1. InGaAlN3 (space group P3m1), neutral N vacancy (next to 1 Ga and 3 In), 36-atom cell: PBEsol theoretical width of the largest electronic gap close to EF 0.908 eV, theoretical energy gap between occupied and unoccupied states 0.000 eV
2. InAlPAs (space group Cc), (010) face, 8.2 Å film: HSE06@PBE ionization potential (IP) 5.71 eV
3. beta-MoGe2, Ti_Mo center, under +1% of biaxial strain in the (001) plane, 1 in 9: PBE average DOS within approximately ±0.4 eV of the Fermi level 0.306 states/eV per atom
4. RuNiSi2 (space group P21), Fe substituting for Ru, 12.5% Fe: PBEsol theoretical energy gap between occupied and unoccupied states 0.000 eV
5. NiO (space group Fm-3m), (110) face, 8.7 Å film: PBEsol (remark: not the ground state; doubtful) average DOS within approximately ±0.2 eV of the Fermi level 0.999 states/eV per atom, spin polarization P close to the Fermi level -20.92 %, maximum spin magnetic moment on a single atom 0.733 Bohr magnetons
6. CdZnS2, (11-20) film, about 8 Å thick (on the ordered crystal's own axes), with Te for the outermost S: PBEsol ionization potential (IP) 5.83 eV
7. ordered Ge0.5Si4.5C (space group Pm): LDA average DOS within approximately ±0.4 eV of the Fermi level 0.093 states/eV per atom
8. Mo2S3Se (space group P21/m): r²SCAN (remark: doubtful: it includes the strain energy of another functional's geometry) enthalpy of formation -0.92 eV per atom